{"formula": "3-atom gold nucleus on the clean RuO2(110) surface", "case": "lowest flat-lying form", "xc": "PBEsol", "remark": "the slab's magnetism may be an artefact", "shortest Au-Au bond length in the cluster [Å]": 2.59, "distance to the nearest surface O atom [Å]": 2.09, "net Bader charge of the cluster [e]": 0.40, "m_s of the cluster (Hirshfeld, net) [μB]": 0.0, "E_adh, frozen free-cluster reference (positive = bound) [eV]": 3.96}